First-principles data

We ran optB88-vdW//rev-vdW-DF2 on the reaction hfac* + O* → CF3C(O)CC(CF3)O* + OH* on Ir(211) (hfac: hexafluoroacetylacetonate) (remark: not checked against measurements) and found that its ΔE_rxn (species adsorbed separately) is 0.02 eV.